First-principles data

crystal, space group, method, total magnetic moment per atom [Bohr magnetons per atom]
YbAgSb2, P4/nmm, r2SCAN+rVV10, 0.0
TlPt2Se3, R-3m, r2SCAN+rVV10, 0.0
H6 In1 Rb2 Rh1, Fm-3m, HSE, 0.0
lithium metaplumbate (Li2PbO3), C2/m, r²SCAN, 0.0
GaAlSe3, Cc, r2SCAN+rVV10, 0.0
Ni1 Pt1 S2, Pmmm, r²SCAN, 0.0
lithium antimonide (Li3Sb), Fm-3m, r²SCAN, 0.0
Li3Hg3Nb2O4, P-3m1, r²SCAN, 0.0